First-principles data

## calcium zinc arsenide (Ca2ZnAs2) in Cmc21
DFT (PBEsol) results
average electron effective mass: 0.31 m_e

## ScGa3Se4Te2 in C2
rev-vdW-DF2 results
electronic DOS in a window of about ±0.4 eV centered on the Fermi energy: 0.518 states/eV per atom